{"compound": "tetragonal Sr2TaSnO6", "space_group": "No. 123", "method": "optB88-vdW", "remark": "doubtful", "electronic density of states near the Fermi level (within about 0.2 eV) [states/eV per atom]": 0.106}
{"compound": "O3-NaScO2", "space_group": "No. 166", "system": "+4.5% biaxial strain parallel to (0001), zero out-of-plane strain", "method": "DFT (PBE)", "strain energy Es [meV per atom]": 44.05, "average in-plane stress (tensile positive) [GPa]": 12.18}
{"compound": "monoclinic HfSnO4", "space_group": "No. 13", "system": "(010) biaxial strain, ε = -2.4%", "method": "SevenNet-l3i5 (machine-learned potential)", "average volume per atom [Å³ per atom]": 13.9}
{"compound": "monoclinic Sc3In2AlN6", "space_group": "No. 12", "system": "(001) biaxial strain, ε = -0.8%", "method": "DFT (PBEsol)", "cell parameter a [angstrom]": 10.45, "cell parameter along the b axis [angstrom]": 3.148, "c-axis lattice parameter [angstrom]": 8.934, "mass density [g/cm3]": 5.931, "avg. NN distance rNN [angstrom]": 2.178, "minimum distance from N to its nearest neighbors [angstrom]": 2.113}
{"compound": "trigonal AuIn2Sb2", "space_group": "No. 164", "system": "under an applied pressure of 2 GPa", "method": "revPBE+D3(BJ)", "calculated energy gap [eV]": 0.00}
{"compound": "cubic NaO3Br", "space_group": "No. 198", "method": "DFT (PBEsol)", "remark": "without LO-TO splitting", "top zone-centre optical mode [cm-1]": 799}
{"compound": "orthorhombic KLaTi2O6", "space_group": "No. 38", "method": "r2SCAN meta-GGA", "E_form [eV/atom]": -3.35}
{"compound": "hexagonal Sc2ZnGeO6", "space_group": "No. 187", "method": "rigid-ion Morse (force field)", "elastic tensor component C11 [GPa]": 178.4, "elastic tensor component C12 [GPa]": 277.6, "elastic tensor component C13 [GPa]": 108.0, "elastic tensor component C33 [GPa]": 202.0, "elastic tensor component C44 [GPa]": 71.73}
{"compound": "rhombohedral ordered NiGe0.25Si0.75", "space_group": "No. 146", "system": "+1.2% [1-100] uniaxial strain", "method": "DFT-LDA", "electronic density of states near the Fermi level (within about 0.2 eV) [states/eV per atom]": 0.332, "strain energy Es [meV per atom]": 0.693, "σ_uniaxial (tensile > 0) [GPa]": 1.730}
{"compound": "tetragonal YAsGa4Al2N8", "space_group": "No. 119", "method": "PET-OMat-S (machine-learned potential)", "remark": "without LO-TO splitting", "top zone-centre optical mode [cm-1]": 688}
{"compound": "chalcopyrite AgGaS2", "space_group": "I-42d", "experiment": "band gap 2.75 eV (chalcopyrite)", "method": "DFT-LDA", "calculated energy gap [eV]": 0.75}
{"compound": "wurtzite CdS", "space_group": "P63mc", "system": "+2% uniaxial strain along [11-20]", "method": "DFT (PBEsol)", "lowest zone-center optical phonon frequency (negative if imaginary) [cm-1]": 42.86}
{"compound": "c-boron nitride", "system": "(111) biaxial strain, ε = -1.5%", "method": "DFT (PBEsol)", "strain energy Es [meV per atom]": 9.214, "average in-plane stress (tensile positive) [GPa]": -17.07}
{"compound": "tetragonal PbGeSi14", "space_group": "No. 115", "method": "PET-OMat-S (machine-learned potential)", "E_form [eV/atom]": 0.09}
{"compound": "monoclinic ordered Sn0.5Si0.125Ge0.375", "space_group": "No. 6", "method": "DFT (PBE)", "electronic density of states near the Fermi level (within about 0.2 eV) [states/eV per atom]": 0.022}
{"compound": "rhombohedral barium titanate", "experiment": "BaTiO3 (tetragonal perovskite): band gap 3.2 eV (approximate value)", "method": "DFT-LDA", "calculated energy gap [eV]": 2.03}
{"compound": "Sn3GeO8", "space_group": "C2/m", "system": "-0.8% uniaxial strain along [010]", "method": "DFT (PBEsol)", "cell parameter a [angstrom]": 9.340, "cell parameter along the b axis [angstrom]": 6.228, "c-axis lattice parameter [angstrom]": 4.725, "mass density [g/cm3]": 6.728, "avg. NN distance rNN [angstrom]": 1.966, "minimum distance from Sn to its nearest neighbors [angstrom]": 2.025}
{"compound": "monoclinic ordered NbAs0.25P0.75", "space_group": "No. 5", "method": "DFT-LDA", "electronic density of states near the Fermi level (within about 0.4 eV) [states/eV per atom]": 0.275}
{"compound": "monoclinic SnGeBi4Se8", "space_group": "No. 12", "method": "DFT-LDA", "compression modulus [GPa]": 48}
{"compound": "GdYPt2Bi2", "space_group": "R3m", "method": "PET-OMat-S (machine-learned potential)", "remark": "without LO-TO splitting", "top zone-centre optical mode [cm-1]": 164}
{"compound": "trigonal VHfSSe3", "space_group": "No. 156", "system": "+1% [11-20] uniaxial strain", "method": "PBE+D3(BJ)", "cell parameter a [angstrom]": 3.528, "c-axis lattice parameter [angstrom]": 11.69, "mass density [g/cm3]": 6.533, "avg. NN distance rNN [angstrom]": 2.533, "minimum distance from Hf to its nearest neighbors [angstrom]": 2.509, "longest Hf–X distance (X = first-shell neighbor) [angstrom]": 2.648}
{"compound": "InAlN2", "space_group": "C2", "method": "PET-OMat-S (machine-learned potential)", "average volume per atom [Å³ per atom]": 12.7}
{"compound": "NaNCO", "space_group": "R3m", "system": "+0.8% uniaxial strain along [0001]", "experiment": "unstrained NaNCO (F5_1 type, R3m): density 1.937 g/cm³; unstrained NaNCO (R3m): a = 3.576, c = 15.1 Å", "method": "DFT (PBE)", "cell parameter a [angstrom]": 3.672, "c-axis lattice parameter [angstrom]": 15.31, "mass density [g/cm3]": 1.811, "avg. NN distance rNN [angstrom]": 1.524, "minimum distance from N to its nearest neighbors [angstrom]": 1.194, "longest N–X distance (X = first-shell neighbor) [angstrom]": 1.194}
{"compound": "AlB2-type YB2", "space_group": "P6/mmm", "system": "-3% uniaxial strain along [11-20], other dimensions held", "method": "DFT (PBEsol)", "lowest zone-center optical phonon frequency (negative if imaginary) [cm-1]": 361.9}